CHCN on the Al/Cu-terminated η2-CuAl(001) surface, with a the longest and b the shortest cell axis was studied in rev-vdW-DF2, where its closest C(ads)–Al(surf) contact equals 2.14 angstrom, its closest N(ads)–Al(surf) contact equals 1.94 angstrom, its C-H bond length of the adsorbed species equals 1.09 angstrom, its C–C bond distance in the adsorbate equals 1.37 angstrom and its C-N bond length of the adsorbed species equals 1.20 angstrom.